Calculated properties

- Ni₄PtZn₅ in C2/m, -3% uniaxial strain along [100]: DFT (PBE) volume 12.6 Å3/atom
- Cu₃Fe in P4/mmm, -1.2% biaxial strain in the (001) plane: EAM (force field) (remark: doubtful) strain energy Es 1.036 meV atom⁻¹, mean biaxial stress (tension positive) -1.236 GPa